First-principles data

Ga7AlAs8 in F-43m, Bi on Al's site, an ordered alloy; DD-RSH-CAM; zero-phonon line for hole capture in charge state 0 0.94 eV; relaxation energy E_rel (hole capture, initial charge 0) 0.17 eV; average phonon energy for hole capture in charge state 0 22 meV; lower-bound Huang-Rhys factor for capture of a hole by the defect with charge 0 7.6; classical barrier for nonradiative hole capture in charge state 0 0.92 eV; emission maximum assuming radiative hole capture by a center of charge 0 0.78 eV
ferroelectric lithium metaniobate, Cd dopant on a Li site (Cd_Li); hybrid DFT (HSE06) (remark: this method missed its lab check on levels); zero-phonon line for hole capture in charge state 0 4.68 eV; relaxation energy E_rel (hole capture, initial charge 0) 0.72 eV; average phonon energy for hole capture in charge state 0 82 meV; lower-bound Huang-Rhys factor for capture of a hole by the defect with charge 0 8.8; classical barrier for nonradiative hole capture in charge state 0 5.45 eV; emission maximum assuming radiative hole capture by a center of charge 0 3.96 eV
ordered In0.5Al0.5P in No. 115, vanadium dopant on an In site; hybrid DFT (HSE06) (remark: this method missed its lab check on levels); zero-phonon line for hole capture in charge state -1 1.62 eV; relaxation energy E_rel (hole capture, initial charge -1) 0.20 eV; average phonon energy for hole capture in charge state -1 37 meV; lower-bound Huang-Rhys factor for capture of a hole by the defect with charge -1 5.5; classical barrier for nonradiative hole capture in charge state -1 2.49 eV; emission maximum assuming radiative hole capture by a center of charge -1 1.42 eV
diamond-cubic Ge, substitutional cerium atom; r²SCAN with HSE06 band edges (remark: an unsure finite-size correction; not converged with the cell's size; this method missed its lab check on levels); zero-phonon transition energy for electron capture by the q = +1 defect 0.55 eV; Franck–Condon relaxation energy on electron trapping by the +1 charge state 0.11 eV; average phonon energy for electron capture in charge state +1 17 meV; Huang–Rhys factor (lower bound) for electron capture in the +1 charge state 6.4; classical energy barrier to non-radiative electron capture by the defect in charge state +1 0.47 eV; emission FWHM at 300 K for electron capture in charge state +1 0.18 eV
1T-HfS2 in P-3m1, interstitial Pd; DD-RSH-CAM (remark: a lower state may be missing; this method missed its lab check on levels); zero-phonon line for hole capture in charge state 0 1.10 eV; relaxation energy E_rel (hole capture, initial charge 0) 1.24 eV
zinc-blende cadmium(II) telluride, Ru dopant on a Cd site (Ru_Cd); hybrid DFT (HSE06); zero-phonon line for hole capture in charge state -1 0.99 eV; relaxation energy E_rel (hole capture, initial charge -1) 0.14 eV; emission maximum assuming radiative hole capture by a center of charge -1 0.85 eV; emission linewidth at 300 K for hole capture by the -1 charge state 0.20 eV
rhombohedral dibismuth triselenide, Pd dopant on a Bi site (Pd_Bi); r²SCAN+rVV10 with HSE06 band edges (remark: a charge may not be stable; this method missed its lab check on levels); zero-phonon transition energy for electron capture by the q = +1 defect 0.50 eV; Franck–Condon relaxation energy on electron trapping by the +1 charge state 0.29 eV; average phonon energy for electron capture in charge state +1 14 meV; Huang–Rhys factor (lower bound) for electron capture in the +1 charge state 21.0; classical energy barrier to non-radiative electron capture by the defect in charge state +1 0.03 eV
ordered AlSb0.5As0.5 in No. 115, Co interstitial (Co_i), ordered alloy; DD-RSH-CAM (remark: a lower state may be missing; a charge may not be stable; this method missed its lab check on levels); zero-phonon transition energy for electron capture by the q = +2 defect 1.15 eV; Franck–Condon relaxation energy on electron trapping by the +2 charge state 0.15 eV; average phonon energy for electron capture in charge state +2 36 meV; Huang–Rhys factor (lower bound) for electron capture in the +2 charge state 4.2; classical energy barrier to non-radiative electron capture by the defect in charge state +2 1.60 eV; free-to-bound emission peak (radiative electron capture, initial q = +2) 0.99 eV